First-principles data

- InGaZnO₄ (IGZO) (P2/m), Se on the O site (Se_O), with its cations ordered, on the O site with 2 Ga + 2 Zn neighbours at a mean 2.03 Å, net spin 1 μB at charge +1 and 0 μB at charge 0, in a metastable form at charge 0: HISS (remark: one charge is never the lowest (negative U); such barriers missed their lab check, and real ones can be far lower) classical capture barrier from the configuration-coordinate curves (electron capture at charge +1) 0.55 eV, Marcus capture barrier (electron capture at charge +1) 0.67 eV, classical capture barrier from the configuration-coordinate curves (hole capture at charge 0) 0.26 eV, Marcus capture barrier (hole capture at charge 0) 0.17 eV
- diamond cubic silicon (Fd3̄m), F–vacancy complex (Fᵢ–V_Si), net spin 1 μB at charge 0 and 2 μB at charge -1: HISS (remark: the spin is unsure; from an extrapolated curve; such barriers missed their lab check, and real ones can be far lower) classical capture barrier from the configuration-coordinate curves (electron capture at charge 0) 0.00 eV
- 4H-silicon carbide, Mg on the Si site (Mg_Si), on the quasi-cubic site of Si, net spin 1 μB at charge -1 and 0 μB at charge -2: HISS (remark: such barriers missed their lab check, and real ones can be far lower) classical capture barrier from the configuration-coordinate curves (electron capture at charge -1) 1.42 eV, Marcus capture barrier (electron capture at charge -1) 1.63 eV, Marcus capture barrier (hole capture at charge -2) 0.46 eV
- monoclinic hafnium oxide, H–F complex (Hᵢ–Fᵢ), net spin 1 μB at charge -1 and 0 μB at charge -2, in a metastable form at charge -2: r2SCAN (remark: one charge is never the lowest (negative U); the pair isn't bound at some charges; one charge would lose its carrier to a band; such barriers missed their lab check, and real ones can be far lower) classical capture barrier from the configuration-coordinate curves (electron capture at charge -1) 0.32 eV